DFT results

According to LAK on r2SCAN geometries, a Ga atom (bonded to 5 O at 1.88 to 2.00 Å) in amorphous form of InGaZnO<sub>4</sub> (defect-free, quenched sample 3) (remark: such values missed their lab check; a learned potential made the glass) has a quadrupole interaction constant C_Q of the ⁷¹Ga nucleus of -7.2 MHz.